Crystal & Theory & Density of states within about 0.2 eV of the Fermi level [states/eV per atom] & Mean Fermi velocity [10⁵ m/s] \\
\hline
Heusler MgNi$_{2}$Sn & r2SCAN-L & 0.509 & 6.380 \\